DFT results

ωB97X-D3(BJ) gives the oxidative addition Pt(CH₂CHCH₂)₂(g) + HBr(g) → PtH(CH₂CHCH₂)₂Br(g) (remark: the path may end in a higher isomer of the product) a Br-H distance (broken bond, in the product) of 4.12 Å, a Br-H Mayer bond order (broken bond, in the product) of 0.11, a Pt-Br distance (new bond in the product) of 2.57 Å, a Pt-Br Mayer bond order (new bond in the product) of 0.60, a Pt-H distance (new bond in the product) of 1.55 Å and a Pt-H Mayer bond order (new bond in the product) of 0.84.